MgAg7Zn4 intermetallic (space group P-1), (001) surface
functional: RPA, on RPBE's structures
remark: relaxed again to a volume 8% larger than its try's
CO adsorption energy (RPA): 0.04 eV